Computed values

formula & case & theory & remark & result \\
\hline
the reaction Ti(CH3)2Cp2* → Ti(CH3)2(Cp)* + (Cp)* on Si-terminated C54-TiSi2(111) precovered with 8.8 Si per nm² & 1.82 nm² cell & optB88-vdW//rev-vdW-DF2 & the same calculation in rev-vdW-DF2 missed its lab check on clean surfaces' barriers; a pose with a barely broken bond is lower; an adsorbed state may be short-lived; the search may have missed a lower arrangement of the layer & Ea from the adsorbed reactant 1.35 eV \\
reaction CuI* → Cu* + I* on Al/Cu-terminated η2-CuAl(001) (axes b < c < a) & - & RPBE//rev-vdW-DF2 & the saddle has no imaginary mode on a rigid slab & Ea from the adsorbed reactant 0.45 eV; ETS relative to the gas-phase reactant -2.13 eV \\
Al(C2H5)Cl(ads) → Al(C2H5)(ads) + Cl(ads) on RuAl(110) with mixed Al/Ru termination & - & rev-vdW-DF2 & this method missed its lab check & Ea from the adsorbed reactant 0.13 eV \\
reaction Cu(hfac)(vtms)* → Cu(CF3C(O)CC(CF3)O)(vtms)* + H* on Al-terminated θ-CuAl2(001) precovered with 1.6 hfac per nm² & 1.83 nm² cell, hfac: hexafluoroacetylacetonate, vtms: vinyltrimethylsilane, SiC5H12 & optB88-vdW//rev-vdW-DF2 & the same calculation in rev-vdW-DF2 missed its lab check on clean surfaces' barriers; the surface itself rearranges; the layer rearranges into a higher form than its reference, and a lower one may exist & Ea from the adsorbed reactant 2.36 eV; ETS relative to the gas-phase reactant -0.63 eV \\
the reaction SiH2I2* → SiHI2* + H* on Si-terminated tetragonal WSi2(112) precovered with 4.8 CH3 per nm² & 1.24 nm² cell & optB88-vdW//rev-vdW-DF2 & the same calculation in rev-vdW-DF2 missed its lab check on clean surfaces' barriers; the surface itself rearranges; the layer rearranges into a higher form than its reference, and a lower one may exist & Ea from the adsorbed reactant 1.09 eV; activation energy of the reverse reaction from the separately adsorbed products 1.27 eV; ETS relative to the gas-phase reactant 0.64 eV \\
CO loss from adsorbed Rh(hfac)(CO)2, Rh(hfac)(CO)2* → Rh(hfac)(CO)* + CO*, on Rh(211) at an Al precoverage of 5.6 nm⁻² & 1.78 nm² cell, hfac: hexafluoroacetylacetonate & optB88-vdW//rev-vdW-DF2 & the same calculation in rev-vdW-DF2 missed its lab check on clean surfaces' barriers; it may split as it lands & Ea from the adsorbed reactant 0.26 eV \\
Ni(C2H5)Cl(a) → Ni(C2H4)Cl(a) + H(a) on the Al-terminated (100) face of NiAl & - & optB88-vdW//rev-vdW-DF2 & the same calculation in rev-vdW-DF2 missed its lab check; the barrier may be too low, as DFT didn't follow the whole path & Ea from the adsorbed reactant 0.42 eV \\
reaction Ru(Me-amd)2(CO)2* → Ru(CH3NC(CH3)NCH2)(Me-amd)(CO)2* + H* on Ru/Si-terminated CsCl-type RuSi(110) & Me-amd: N,N'-dimethylacetamidinate & optB88-vdW//rev-vdW-DF2 & the same calculation in rev-vdW-DF2 missed its lab check; the barrier may be too low, as DFT didn't follow the whole path & Ea from the adsorbed reactant 1.05 eV; ETS relative to the gas-phase reactant -0.33 eV \\